Computed values

| formula | symmetry | method | remark | result | lab value |
|---|---|---|---|---|---|
| fluorite-type CoSi₂ | Fm3̄m | r²SCAN | - | incompressibility 198 GPa | CoSi2 (Fm-3m): bulk modulus 158 GPa (298 K, 660 Å film on Si(100), from fitted C11 and C12, Brillouin scattering) |
| cesium copper ruthenium chloride (Cs₂CuRuCl₆) | P3̄m1 | r2SCAN+rVV10 | - | Bader partial charge averaged over Cs sites 0.88 e; Bader partial charge averaged over Cu sites 0.78 e; Bader partial charge averaged over Ru sites 1.13 e; Bader partial charge averaged over Cl sites -0.61 e | - |
| LaZrSe3 | Cmcm | r2SCAN+rVV10 | - | optical absorption per unit volume of a small spherical particle in water between 400 and 700 nm 6.1 μm²/μm³; optical absorption per unit volume of a small spherical particle in water between 700 and 1350 nm 9.0 μm²/μm³ | - |
| CsLi2(NH2)3 | Cmcm | r2SCAN+rVV10 | - | ρ_calc 2.55 g/cm3 | - |
| intermetallic Sr₂NiPtAl₄ | Amm2 | r²SCAN | - | calculated E_gap 0.00 eV | - |
| C11H10ClNO2S | P-1 | r2SCAN+rVV10 | - | C45 -2.8 GPa; C46 0.1 GPa; C56 -0.9 GPa | - |
| skutterudite Sn3Ir2Te3 | R-3 | r2SCAN+rVV10 shifted to the HSE06 gap | - | real part of the refractive index at 589 nm with the electric field perpendicular to c 4.94; c-axis refractive index at 589 nm 4.90 | - |
| potassium palladium neptunium selenide (K₂Pd₂NpSe₄) | C2/m | r2SCAN+rVV10 | - | Fermi-level density of states 0.57 per eV per atom | - |
| rhodium ruthenium oxide (RhRuO₄) | I4₁md | HSE | - | calculated E_gap 0.38 eV | - |
| barium mercury protactinium chloride (BaHgPaCl₆) | P3̄1c | r2SCAN+rVV10 | - | atomic volume 37.2 Å³ per atom | - |
| strontium magnesium silicide (Sr₆MgSi₂) | Immm | r²SCAN | - | magnetic polarization J 0.010 T; spin polarization at EF 1 % | - |
| yttrium cobalt rhodium germanide (YCoRhGe₂) | I4̄m2 | r²SCAN | - | incompressibility 127 GPa | - |
| chromium americium oxide (CrAmO₆) | C2 | r2SCAN+rVV10 | - | magnetic polarization J 0.32 T | - |
| barium manganese zirconium oxide (Ba₃Mn₂ZrO₉) | P6₃/mmc | r2SCAN+U | - | avg. spin mag. moment per Mn (own + induced) 3 μB | - |
| TlAgSeCl6 | P312 | r2SCAN+rVV10 | - | atomic volume 28.7 Å³ per atom | - |
| La₃Mn₂N₃Si₂ | I4/mmm | r²SCAN | metallic, and in good metals electrons carry most of the heat | Pugh's ductility index (B/G) 1.63; vl 5.80 km/s; speed of sound (transverse waves) 3.37 km/s; Debye velocity 3.74 km/s; Debye temperature (ΘD) 436 K; minimum lattice contribution to the thermal conductivity 1.1 W/m·K | - |
| intermetallic ThCoSn | P6̄2m | r²SCAN | - | ε″ (interband, 3 eV) 22; ε″ (interband, 5 eV) 9.7 | - |
| intermetallic Hf₂PdPt₃ | P4mm | r²SCAN | - | distance between the nearest hafnium and platinum atoms 2.77 angstrom; distance between the nearest palladium and platinum atoms 2.78 angstrom; NN Pt–Pt separation 2.80 angstrom | - |
| Zr3Al4C6 | R-3m | r²SCAN | - | real part ε1 of the complex permittivity for 633 nm light 3.3; dielectric loss factor ε″ at 633 nm wavelength 6.6 | - |
| KBiGa2I6 | R3 | r2SCAN+rVV10 | - | per-atom electron population of the occupied K(3p) states 6.0; occupied K 3p band center relative to the valence band maximum -14.29 eV; per-atom electron population of the occupied Bi(6s) states 2.0; occupied Bi 6s band center relative to the valence band maximum -11.42 eV; per-atom electron population of the occupied Bi(6p) states 2.3; per-atom electron population of the occupied Ga(4s) states 1.9 | - |
| C₉H₉NO₂ | P1̄ | r2SCAN+rVV10 | - | C44 10.7 GPa; C55 6.1 GPa; C66 9.5 GPa; C14 -0.3 GPa; C15 -0.8 GPa; C16 -1.1 GPa | - |
| magnesium iridium germanide (Mg₂Ir₃Ge) | R3̄m | r²SCAN | - | density of states at the Fermi level with spin-orbit coupling 0.88 per eV per atom | - |
| intermetallic Sc₂AgZn | Fm3̄m | r²SCAN | - | distance between the nearest scandium and silver atoms 2.93 angstrom; distance between the nearest scandium and zinc atoms 2.93 angstrom | - |
| As₂Mn₃O₈ | P2₁/c | r2SCAN+U | - | Pugh's ductility index (B/G) 2.51; vl 5.32 km/s; speed of sound (transverse waves) 2.71 km/s; Debye velocity 3.04 km/s; Debye temperature (ΘD) 384 K; minimum lattice contribution to the thermal conductivity 1.1 W/m·K | - |